Computed values

amorphous Si2N2O with NH2 (1.7 nm⁻²), OH (3.4 nm⁻²) and NH (3.4 nm⁻²), after adsorption of HF at 0.8 nm⁻², 1.18 nm² cell by r²SCAN+rVV10 (remark: a rebuilt layer, which a real surface needn't reach; one patch of a glass that a learned potential made; the starting surface has a lower form) → number of broken back bonds in the cell 3
the reaction cyclo[CH(SiI2)CHCHCHCH]* → (Cp)* + SiI2* on Si-terminated Mo5Si3(110) by optB88-vdW//rev-vdW-DF2 (remark: the same calculation in rev-vdW-DF2 missed its lab check) → activation barrier from the adsorbed reactant 0.89 eV
aqueous cleavage of the Si-O bond of Si(CH3)2-O in the ring Si(CH3)2O(SiH2O)3 (a cluster model of a low-k organosilicate) by F⁻, 3 further explicit waters, etchant at 1 mol/L, associative path by LC-ωPBE-D3(BJ)/SMD//B3LYP-D4 (remark: this method missed its lab check; the change with temperature is unreliable) → log10 of the Eyring rate per bond in s⁻¹ (80 °C, 1 mol/L of etchant) -2.2
amorphous HfO2 on monolayer MoS2, Hf atom (bonded to 5 O at 2.03 to 2.27 Å and 1 S at 2.48 Å; 2.0 Å from the defect's centre; 2.2 Å into the amorphous HfO2 from the interface) at an O vacancy (charge 0; 1.1 Å into the amorphous HfO2 from the interface) in a stack by PBEsol ΔSCF on HSE06+D3(BJ) geometries (remark: atoms' shifts narrowly missed their lab check; one small model of the interface; includes a wider rearrangement of the stack; atoms move off their sites; the frozen core made Hf's shifts 21% too large in test molecules) → core-level Hf 4f binding-energy shift (relative to the same atom without the defect) 0.08 eV, initial-state part of the Hf 4f shift (relative to the same atom without the defect) 0.29 eV, final-state (screening) part of the Hf 4f shift (relative to the same atom without the defect) -0.21 eV
amorphous SiO2 with 2.1 OSiMe3 and 2.1 OH per nm², C atom (in C3H6O; bonded to O and 2 C, and to C of the surface) of reacted acetone (turned into C4H9O (with CH3 from the slab, on Si)), coverage 0.69 per nm² by HSE06 ΔSCF on r²SCAN+rVV10 geometries (remark: not checked against measurements; one small patch, and a learned potential made the glass; the surface is metastable, as it has a lower form; other products may be lower) → core-level C 1s binding-energy shift (relative to C bonded to O and 2 C in gaseous acetone) -2.33 eV
a shorted capacitor of wurtzite Al0.67Sc0.33N (0001) between Ru(0001) electrodes, 8 cation planes thick, ordered alloy with zigzag chains of the rarer cation, hcp Ru strained to fit the film, abrupt single-domain model, with 1/3 N removed for each outermost cation at its top interface, at the top electrode by PBEsol with a finer k-mesh on r²SCAN+rVV10 geometries (remark: the same calculation in r2SCAN+rVV10 missed its lab check; includes any change in the interface's bonding) → change in the electron barrier on polarization switching (pointing away from the electrode minus toward it) 0.44 eV
HfHF adsorbed on Hf/N-terminated HfN(100) by optB88-vdW//rev-vdW-DF2 (remark: the same calculation in rev-vdW-DF2 missed its lab check) → formation energy (against Hf(s) and HF(g)) -2.30 eV
Si, Cl at a substitutional site, charge 0, spin 1/2, about C1 symmetry, nucleus: Si with 4 Si at 2.35 to 2.36 Å, 6.81 Å from the atom with the most spin by r²SCAN on HSE06 geometries (remark: may be spin-contaminated; rough, as it's sensitive to the k-mesh; the isotropic part lacks core polarization) → isotropic ²⁹Si hyperfine coupling a 37.0 MHz, axial ²⁹Si hyperfine coupling b (A∥ = a + 2b) 2.47 MHz
dissociation of adsorbed SiH(CH3)3 into adsorbed Si(CH3)3 and H on F-precovered Mo(110) (10.7 F atoms per nm²), 1.12 nm² cell by harmonic transition-state theory on RPBE//rev-vdW-DF2 (remark: the layer has a lower arrangement that the search missed; the layer rearranges into a higher form than its reference, and a lower one may exist; any barrier to entering the layer is left out; may be too fast, as any rise to the separated fragments isn't counted) → log10 of the reaction probability per collision from the gas (300 °C, if the layer doesn't block it) -5.8
amorphous HfO2 with a surface OH density of 6.7 nm⁻², band of the bend of OH bonded to two Hf (the highest in wavenumber of 5 such; one mode per cell) at the reacting site before the step O-HfCl3* + H2O → O-HfCl2(OH)* + HCl (earlier: HfCl4 binds at O-H and loses Cl as HCl), 1.2 nm² cell by GGA-PBEsol (remark: not checked against measurements; one small patch, and a learned potential made the glass; rough, from few k-points) → infrared intensity (per cell, summed over both in-plane directions) 190 km/mol
hydroxylated (0001) surface of α-Al2O3 at a bridging OH coverage of 15.3 nm⁻², band of the torsion of CH3 bonded to Al (one mode per cell) at the reacting site after the step O-SiMe3* + Al2Me6 → O-Al2Me5* + SiMe4 (earlier: SiMe3(NMe2) binds at O-H and loses NMe2 as HNMe2), 1.4 nm² cell by rev-vdW-DF2 (remark: such values missed their lab check in r2SCAN+rVV10; the product may have lower forms; less sure, as it couples to atoms that were held) → harmonic wavenumber 298 cm-1
gaseous RuI2, name: ruthenium diiodide by binary-encounter-Bethe (BEB) theory on Hartree-Fock orbitals with an ωB97M-V threshold (remark: not checked against measurements; its ionization threshold is unsure) → total electron-impact ionization cross section at 10 eV 0.0418 Å²
surface reaction SiCl4* → SiCl3* + Cl* on NiSi (111), Ni/Si-terminated, carrying 1.9 Cp per nm² beforehand, 1.54 nm² cell by harmonic transition-state theory on optB88-vdW//rev-vdW-DF2 (remark: the same calculation in rev-vdW-DF2 missed its lab check on clean surfaces' barriers; the saddle is mainly another motion than the bond's breaking; may be too fast, as any rise to the separated fragments isn't counted) → log10 of the forward rate constant in s⁻¹ (200 °C) 7.4, log10 of the forward rate constant in s⁻¹ (300 °C) 8.2, log10 of the forward rate constant in s⁻¹ (400 °C) 8.9, log10 of the reaction probability per collision from the gas (300 °C, if the layer doesn't block it) -1.6
perovskite BaTiO3:Ga,Ta (1 Ga_Ti + 1 Ta_Ti per 8 f.u.), lowest arrangement found, stress-free, space group Cm, pseudocubic axes a ≤ b ≤ c by r²SCAN+rVV10 (remark: not checked against measurements; the cell is polar, so this may be a frozen ferroelectric's response; includes local shifts around the defects) → ionic polarization from formal charges 15.6 μC/cm²
pristine Ru(0001), N atom (bonded to 2 C and W) of intact adsorbed W(NtBu)2(NMe2)2, coverage 0.63 per nm² by r²SCAN ΔSCF on r²SCAN+rVV10 geometries (remark: not checked against measurements; partly dissociated, with a bond stretched by over 18%; at best metastable, as a reacted form is lower) → core-level N 1s binding-energy shift (relative to N bonded to 2 C and W in gaseous W(NtBu)2(NMe2)2, after adding the adsorbate-free surface's work function) -0.20 eV, initial-state part of the N 1s shift (relative to N bonded to 2 C and W in gaseous W(NtBu)2(NMe2)2, after adding the adsorbate-free surface's work function) 1.75 eV, final-state (screening) part of the N 1s shift (relative to N bonded to 2 C and W in gaseous W(NtBu)2(NMe2)2, after adding the adsorbate-free surface's work function) -1.95 eV
slab model of the orthorhombic Pca21 ZrO2 (101) surface (free-standing, 8 cation layers), polar axis c, with 1 H2O taken up on each face per 37 Å² cell by one-shot HSE06 on r²SCAN+rVV10 orbitals and geometries (remark: not checked against measurements; the bare film is only metastable; it may have no barrier to the lower form; sensitive to the arrangement of H; only metastable) → change in ionisation energy from the bare film (from the bulk band edge, mean of both faces) 0.20 eV
GaAs, Ga-Te pair (Ga_As–Te_As), charge 0, spin 1/2, about Cs symmetry, nucleus: As with 4 Ga at 2.43 to 2.49 Å, 3.96 Å from the atom with the most spin, mean of 2 alike by DD-PBE0 on HSE06 geometries → quadrupole coupling eQVzz/h of ⁷⁵As -20.8 MHz, net spin on the atom (in its Voronoi cell) 0.027 electrons
InP, substitutional Ni on the In site, charge -1, 2 unpaired electrons, no free-carrier scattering, 1e20 defects/cm³ by PBEsol (partly with r²SCAN force constants) + T-matrix and Boltzmann transport (remark: the same calculation in r2SCAN missed its lab check on dopants that give free carriers; the defect's scattering is probably a little low; leaves out scattering by the defect's spin or reorientation; from a small supercell, whose images affect the defect strongly; sensitive to a small gap between the defect's levels) → lattice thermal conductivity at 300 K (free paths limited by boundaries to 20 nm) 3.07 W/(m K), lattice thermal conductivity at 300 K (free paths limited by boundaries to 100 nm) 5.42 W/(m K), lattice thermal conductivity at 300 K (free paths limited by boundaries to 1000 nm) 7.89 W/(m K)
bare anatase TiO2(101), surface Ti atom (bonded to 5 O, and to S of the adsorbate; 0.8 Å below the adsorbate-free surface's top heavy atom) beside intact adsorbed BuSH, coverage 0.86 per nm² by HSE06 ΔSCF on r²SCAN+rVV10 geometries (remark: its lab check passed, but had no case like this; less sure for a transition metal in a compound) → core-level Ti 2p3/2 binding-energy shift (relative to the substrate's own line) -0.21 eV
gallium zinc oxide (amorphous, 2 Ga per 1 Zn), O atom (bonded to 3 Ga; to 2 Ga without the defect; 2.96 Å from the defect) at an O vacancy holding two H (charge +2; as one H on metal and a hydroxyl; the missing O was bonded to 2 Ga and 1 Zn; nearest metals Zn at 1.7 Å, Ga at 1.8 Å, Ga at 3.1 Å, Ga at 3.3 Å and Ga at 3.3 Å) by r²SCAN (remark: such values missed their lab check; a learned potential made the glass; includes a lasting rearrangement of the glass) → quadrupole coupling C_Q of ¹⁷O 5.37 MHz, field-gradient asymmetry η 0.28
cubic CoAl in No. 221, randomly located oxygen interstitial defects (O_i), 2.8 per 100 lattice sites, begun with parallel moments by LDA on PBEsol geometries (remark: the interstitials may not be on their most stable site) → mean size of an atom's magnetic moment 0.00 μB, largest size of an atom's magnetic moment 0.01 μB
MgO, Sc-Sc pair (Sc_Mg–Sc_Mg), charge 0, spin 1, about D2h symmetry, nucleus: O with 6 Mg at 2.06 to 2.11 Å, 4.77 Å from the atom with the most spin, mean of 4 alike by PBEsol on HSE06 geometries → isotropic ¹⁷O hyperfine coupling a -1.82 MHz, axial ¹⁷O hyperfine coupling b (A∥ = a + 2b) -0.07 MHz, quadrupole coupling eQVzz/h of ¹⁷O 0.14 MHz, net spin on the atom (in its Voronoi cell) 0.001 electrons
a free-standing (0001) film of 7 cation layers cut from wurtzite (P63mc) GaN, 2×2 cell, with 3 × (OH⁻ added on the positive face and H⁺ added on the negative face), doped with 1 Al for Ga per 35 Å² cell, dopants in the middle layers by one-shot HSE06 on r²SCAN+rVV10 orbitals and geometries (remark: not checked against measurements) → solution energy (taking up wurtzite AlN and giving off wurtzite GaN) 0.038 eV per Al
monoclinic Al7BN8 in No. 8, substitutional Ba on the Al site, an ordered alloy, on the 4b site with 4 N neighbours at a mean 1.90 Å, with the pure elements as reservoirs by HSE (remark: a lower state may be missing; not checked against measurements) → formation energy with Fermi level in mid gap 5.60 eV, most stable charge with Fermi level in mid gap -1 e, formation energy with Fermi level at valence band top (charge +3) 3.35 eV, formation energy with Fermi level at valence band top (charge 0) 6.65 eV, formation energy with Fermi level at valence band top (charge -1) 8.12 eV
wurtzite CdSe (P63mc) with In on 1.39% of the Cd sites (2.4×10²⁰ cm⁻³), periodic array of neutral dopants, at the undoped r2SCAN+rVV10 lattice, no spin-orbit coupling by r²SCAN (remark: not checked against measurements) → Fermi level above the conduction band edge 0.795 eV
gaseous TiCl3(Me-amd), name: trichloro(N,N'-dimethylacetamidinato)titanium by ωB97M-V without VV10//ωB97X-D3(BJ) (remark: not checked against measurements) → mean static electronic polarizability 21.7 Å³
Sn3 adsorbed on single-layer 1T-HfS2, unreacted with the surface by r²SCAN+rVV10 (remark: this method missed its lab check) → energy of the heaped or upright form less the flat-lying form 0.38 eV
β-Si3N4 in P63/m, vacancy of N next to interstitial H, on the N site with 3 Si neighbours at a mean 1.73 Å, net spin 0 μB at charge +2 and 1 μB at charge +1 by HISS (remark: one charge is never the lowest (negative U); one vibration describes it poorly; such values missed their lab check) → Huang Rhys factor (charge +2, from the geometry of charge +1) 33, effective phonon energy (charge +2, along the +2/+1 configuration coordinate) 48 meV, Huang Rhys factor (charge +1, from the geometry of charge +2) 20, effective phonon energy (charge +1, along the +2/+1 configuration coordinate) 80 meV, emission width at 0 K (electron capture at charge +2) 0.46 eV, emission width at 0 K (hole capture at charge +1) 0.62 eV
indium gallium oxide (amorphous, 1 In per 1 Ga), In atom (with a share of the trapped electrons; neighbours O at 2.09, 2.14 and 2.15 Å; nearest metal Ga at 2.60 Å; 1.66 Å from the defect) at an O vacancy with one H 2.1 Å away (charge -1; as H on metal; the missing O was bonded to 3 Ga; the metals nearest to the vacant site are Ga at 1.7 Å, In at 1.7 Å, Ga at 2.7 Å, Ga at 3.3 Å and Ga at 3.4 Å) by HSE06 on r²SCAN geometries (remark: such values missed their lab check, which had only other elements; a learned potential made the glass; metals trap two of the electrons, and in HSE06 such forms are almost never as stable as charge +1; includes a lasting rearrangement of the glass) → quadrupole coupling C_Q of ¹¹⁵In 239 MHz, field-gradient asymmetry η 0.57
wurtzite BeO in P63mc, Ca on Be's site by HSE (remark: the carriers may be the host's own; the host's gap may be too narrow) → transition level above valence band (+1/0) 0.21 eV, transition level below conduction band (+1/0) 9.36 eV, transition level above valence band (0/-2) 8.88 eV, transition level below conduction band (0/-2) 0.68 eV
thermal ALD of RuAl on Al/Ru-terminated RuAl(110) from RuCp2, then AlH(CH3)2, doses: 10 Pa for 2 s then 100 Pa for 10 s, with 5 s purges by a mean-field microkinetic model on r²SCAN+rVV10//rev-vdW-DF2 (worse than guessing on published processes) (remark: this model missed its lab check; the model has no sink for the precursor's carbon, so any that stays limits growth; the slab's lower magnetic state isn't used; no growth of RuAl, with solid C favoured; that may be false, as this functional puts deposition too far uphill; not yet steady) → net Al growth per cycle (400 °C) 0.018 atoms/nm², net Ru growth per cycle (400 °C) 0.00 atoms/nm²
bare Rh(111), Cl atom (in Cl4Ta; bonded to Ta) of the adsorbed product of the step TaCl5 → TaCl4* + Cl*, coverage 1.01 per nm² by r²SCAN ΔSCF on r²SCAN+rVV10 geometries (remark: not checked against measurements; the product may have lower forms) → core-level Cl 2p3/2 binding-energy shift (relative to Cl bonded to Ta in gaseous TaCl5, a mean over 5 such atoms, after adding the adsorbate-free surface's work function) -2.46 eV, initial-state part of the Cl 2p3/2 shift (relative to Cl bonded to Ta in gaseous TaCl5, a mean over 5 such atoms, after adding the adsorbate-free surface's work function) -0.47 eV, final-state (screening) part of the Cl 2p3/2 shift (relative to Cl bonded to Ta in gaseous TaCl5, a mean over 5 such atoms, after adding the adsorbate-free surface's work function) -1.99 eV